amorphous Ga-Zn-O with Ga:Zn = 1:1, Zn atom (bonded to 4 O and 1 H; to 4 O without the defect; 2.11 Å from the defect) at interstitial H (charge -1; as H on metal; nearest metals Ga at 1.5 Å, Zn at 2.1 Å, Ga at 2.7 Å, Zn at 2.9 Å and Ga at 3.1 Å) | HSE06 on r²SCAN geometries (remark: such values missed their lab check; a learned potential made the glass; usually not the lowest form at this charge; includes a lasting rearrangement of the glass) | quadrupole coupling C_Q of ⁶⁷Zn -24.6 MHz
amorphous In-Zn-O with In:Zn = 1:3, Zn atom (bonded to 4 O at 1.90 to 2.03 Å) (the 4th highest in coupling of 4 such), sample 5, generated by quenching, no defect introduced | r²SCAN with semicore states (remark: such values missed their lab check; a learned potential made the glass) | quadrupole coupling C_Q of ⁶⁷Zn -23.5 MHz
a-InGaZnO (In:Ga:Zn = 2:1:3), Zn atom (bonded to 4 O; 3.77 Å from the defect) at interstitial H (charge -1; as H on metal; nearest metals In at 1.8 Å, Ga at 1.9 Å, Zn at 2.5 Å, Zn at 3.2 Å and In at 3.3 Å) | HSE06 on r²SCAN geometries (remark: such values missed their lab check; a learned potential made the glass; usually not the lowest form at this charge; includes a lasting rearrangement of the glass) | quadrupole coupling C_Q of ⁶⁷Zn 14.0 MHz
a-InGaZnO (In:Ga:Zn = 1:3:2), Zn atom (bonded to 4 O; 3.33 Å from the defect) at interstitial H (charge +1; as a hydroxyl; nearest metals Ga at 2.4 Å, Zn at 2.6 Å, In at 3.0 Å, Ga at 3.1 Å and Zn at 3.3 Å) | r2SCAN (remark: such values missed their lab check; a learned potential made the glass) | quadrupole coupling C_Q of ⁶⁷Zn 32.2 MHz | field-gradient asymmetry η 0.46
amorphous In-Zn oxide (In:Zn = 1:1), Zn atom (bonded to 4 O; 3.57 Å from the defect) at an O vacancy (charge +2; the missing O was bonded to 2 In and 2 Zn; nearest metals Zn at 2.4 Å, In at 2.5 Å, Zn at 2.7 Å, In at 2.8 Å and Zn at 2.9 Å) | HSE06 on r²SCAN geometries (remark: such values missed their lab check; a learned potential made the glass) | quadrupole coupling C_Q of ⁶⁷Zn -25.2 MHz
amorphous Ga-Zn oxide (Ga:Zn = 1:5), Zn atom (bonded to 4 O; 2.93 Å from the defect) at interstitial H (charge -1; as a hydroxyl; nearest metals Zn at 2.5 Å, Zn at 2.5 Å, Zn at 2.8 Å, Zn at 2.9 Å and Ga at 3.0 Å) | LAK on r²SCAN geometries (remark: such values missed their lab check; a learned potential made the glass; metals trap two of the electrons, and in HSE06 such forms are almost never as stable as charge +1; includes a lasting rearrangement of the glass) | quadrupole coupling C_Q of ⁶⁷Zn 12.5 MHz
a-InGaZnO (In:Ga:Zn = 1:3:6), Zn atom (bonded to 4 O; to 5 O without the defect; 3.85 Å from the defect) at an O vacancy (charge 0; the missing O was bonded to 1 Ga and 3 Zn; nearest metals Zn at 1.4 Å, Ga at 1.6 Å, Zn at 2.4 Å, Zn at 2.6 Å and Zn at 3.3 Å) | LAK on r²SCAN geometries (remark: such values missed their lab check; a learned potential made the glass; includes a lasting rearrangement of the glass) | quadrupole coupling C_Q of ⁶⁷Zn 11.6 MHz
amorphous Ga-Zn-O with Ga:Zn = 1:2, Zn atom (bonded to 4 O; 3.94 Å from the defect) at interstitial H (charge -1; as H on metal; nearest metals Zn at 1.7 Å, Zn at 1.8 Å, Zn at 1.9 Å, Zn at 2.6 Å and Zn at 3.3 Å) | HSE06 on r²SCAN geometries (remark: such values missed their lab check; a learned potential made the glass; usually not the lowest form at this charge) | quadrupole coupling C_Q of ⁶⁷Zn 26.8 MHz